{"formula": "amorphous Ga2O3", "case": "Ga atom (neighbours O at 1.88, 1.89 and 1.90 Å; nearest metal Ga at 3.03 Å; 2.27 Å from the defect) with the most spin in its sphere at an O vacancy holding one H (charge 0; as H on metal; the missing O was bonded to 3 Ga; nearest metals Ga at 1.9 Å, Ga at 2.1 Å, Ga at 2.3 Å, Ga at 3.1 Å and Ga at 3.1 Å)", "xc": "r2SCAN meta-GGA", "remark": "not checked against measurements; a learned potential made the glass; this method's Ga and In couplings were 30 to 70% too small in two measured radicals; the isotropic part lacks core polarization; this form is never the stable one in HSE06", "a_iso for ⁶⁹Ga [MHz]": 3701, "smallest-magnitude principal value of the ⁶⁹Ga hyperfine tensor [MHz]": 3639, "⁶⁹Ga HFC tensor principal value of intermediate magnitude [MHz]": 3642, "largest-magnitude ⁶⁹Ga A-tensor principal component [MHz]": 3823}
{"formula": "amorphous 4:1:1 indium-gallium-zinc oxide", "case": "Ga atom (neighbours O at 1.89, 1.91, 1.93 and 2.05 Å; nearest metal Ga at 2.86 Å; 1.9 Å from the defect) with the most spin in its sphere at an O vacancy with one H 2.0 Å away (charge 0; as H on metal; the missing O was bonded to 3 In and 1 Zn; the metals nearest to the vacant site are In at 1.9 Å, Ga at 1.9 Å, In at 2.5 Å, In at 3.0 Å and Zn at 3.0 Å)", "xc": "HSE06 on r2SCAN geometries", "remark": "not checked against measurements; a learned potential made the glass; the structure isn't a minimum in HSE06; it may ionize in a larger cell; this method's Ga and In couplings were 30 to 70% too small in two measured radicals; the isotropic part lacks core polarization; this form is never the stable one in HSE06", "a_iso for ⁶⁹Ga [MHz]": 1123, "smallest-magnitude principal value of the ⁶⁹Ga hyperfine tensor [MHz]": 1070, "⁶⁹Ga HFC tensor principal value of intermediate magnitude [MHz]": 1071, "largest-magnitude ⁶⁹Ga A-tensor principal component [MHz]": 1228}
{"formula": "amorphous ternary oxide containing gallium and zinc in a mole ratio of 5 to 1", "case": "Ga atom (neighbours O at 1.82, 1.86 and 1.87 Å; nearest metal Ga at 3.13 Å; 1.76 Å from the defect) with the most spin in its sphere at an O vacancy with one H 2.3 Å away (charge 0; as H on metal; the missing O was bonded to 3 Ga; the metals nearest to the vacant site are Ga at 1.8 Å, Ga at 2.0 Å, Ga at 2.2 Å, Ga at 3.1 Å and Zn at 3.4 Å)", "xc": "r2SCAN meta-GGA", "remark": "not checked against measurements; a learned potential made the glass; this method's Ga and In couplings were 30 to 70% too small in two measured radicals; the isotropic part lacks core polarization; this form is never the stable one in HSE06", "a_iso for ⁶⁹Ga [MHz]": 1984, "smallest-magnitude principal value of the ⁶⁹Ga hyperfine tensor [MHz]": 1906, "⁶⁹Ga HFC tensor principal value of intermediate magnitude [MHz]": 1908, "largest-magnitude ⁶⁹Ga A-tensor principal component [MHz]": 2137}
{"formula": "amorphous In-Ga-Zn oxide (In:Ga:Zn = 1:3:2)", "case": "Ga atom (neighbours O at 1.86, 1.88 and 2.01 Å; nearest metal Zn at 2.61 Å; 2.84 Å from the defect) with the most spin in its sphere at an O vacancy holding one H (charge 0; as H on metal; the missing O was bonded to 1 In and 2 Ga; nearest metals Ga at 1.7 Å, In at 2.2 Å, Ga at 2.8 Å, Ga at 2.8 Å and Ga at 3.3 Å)", "xc": "LAK on r2SCAN geometries", "remark": "not checked against measurements; a learned potential made the glass; the isotropic part lacks core polarization; this form is never the stable one in HSE06", "a_iso for ⁶⁹Ga [MHz]": 3618, "smallest-magnitude principal value of the ⁶⁹Ga hyperfine tensor [MHz]": 3538, "⁶⁹Ga HFC tensor principal value of intermediate magnitude [MHz]": 3540, "largest-magnitude ⁶⁹Ga A-tensor principal component [MHz]": 3776}
{"formula": "amorphous 1:2:1 indium-gallium-zinc oxide", "case": "Ga atom (neighbours O at 1.78, 1.79 and 1.89 Å; nearest metal Zn at 2.73 Å; 1.83 Å from the defect) at an O vacancy with one H 3.8 Å away (charge 0; as H on metal; the missing O was bonded to 1 In and 2 Ga; the metals nearest to the vacant site are In at 1.5 Å, Ga at 1.8 Å, Zn at 2.3 Å, Ga at 2.8 Å and Zn at 3.7 Å)", "xc": "LAK on r2SCAN geometries", "remark": "not checked against measurements; a learned potential made the glass; the isotropic part lacks core polarization; this form is never the stable one in HSE06", "a_iso for ⁶⁹Ga [MHz]": 444, "smallest-magnitude principal value of the ⁶⁹Ga hyperfine tensor [MHz]": 390, "⁶⁹Ga HFC tensor principal value of intermediate magnitude [MHz]": 395, "largest-magnitude ⁶⁹Ga A-tensor principal component [MHz]": 546}
{"formula": "amorphous InGaZnO4 of low density (5.24 g/cm³)", "case": "metal with the most spin at an O vacancy holding one H (charge 0; with one electron trapped on metals)", "xc": "LAK on r2SCAN geometries", "remark": "not checked against measurements; a learned potential made the glass; the isotropic part lacks core polarization; such forms are almost never the stable ones; some sites may ionize in a larger cell; some sites aren't minima in HSE06; some sites have a separate and much higher structure than the next lower charge's", "isotropic ⁶⁹Ga hyperfine coupling, mean over 12 sites where that is Ga [MHz]": 1876, "minimum isotropic hyperfine coupling constant of ⁶⁹Ga over 12 sites where that is Ga [MHz]": 851, "highest isotropic hyperfine constant a_iso for ⁶⁹Ga of 12 sites where that is Ga [MHz]": 4316, "scatter (1σ) of the isotropic ⁶⁹Ga hyperfine coupling over 12 sites where that is Ga [MHz]": 1080}
{"formula": "amorphous ternary oxide containing gallium and zinc in a mole ratio of 2 to 1", "case": "Ga atom (neighbours O at 1.86, 1.94, 1.98 and 2.03 Å; H at 1.86 Å; nearest metal Zn at 2.88 Å; 1.86 Å from the defect) with the most spin in its sphere at an O vacancy holding two H (charge +1; as H2; the missing O was bonded to 2 Ga and 2 Zn; nearest metals Ga at 2.2 Å, Ga at 2.3 Å, Zn at 2.3 Å, Zn at 2.4 Å and Zn at 3.4 Å)", "xc": "HSE06 on r2SCAN geometries", "remark": "not checked against measurements; a learned potential made the glass; this method's Ga and In couplings were 30 to 70% too small in two measured radicals; the isotropic part lacks core polarization; this form is never the stable one in HSE06", "a_iso for ⁶⁹Ga [MHz]": 1257, "smallest-magnitude principal value of the ⁶⁹Ga hyperfine tensor [MHz]": 1209, "⁶⁹Ga HFC tensor principal value of intermediate magnitude [MHz]": 1214, "largest-magnitude ⁶⁹Ga A-tensor principal component [MHz]": 1348}
{"formula": "amorphous ternary oxide containing gallium and zinc in a mole ratio of 1 to 1", "case": "Ga atom (neighbours O at 1.80, 1.81, 1.87 and 1.94 Å; nearest metal Zn at 3.11 Å; 3.86 Å from the defect) at an O vacancy holding one H (charge 0; as H on metal; the missing O was bonded to 2 Ga and 2 Zn; nearest metals Ga at 1.7 Å, Ga at 1.9 Å, Zn at 2.2 Å, Zn at 2.4 Å and Zn at 3.5 Å)", "xc": "LAK on r2SCAN geometries", "remark": "not checked against measurements; a learned potential made the glass; the isotropic part lacks core polarization; this form is never the stable one in HSE06", "a_iso for ⁶⁹Ga [MHz]": 60.6, "smallest-magnitude principal value of the ⁶⁹Ga hyperfine tensor [MHz]": 57.5, "⁶⁹Ga HFC tensor principal value of intermediate magnitude [MHz]": 57.8, "largest-magnitude ⁶⁹Ga A-tensor principal component [MHz]": 66.4}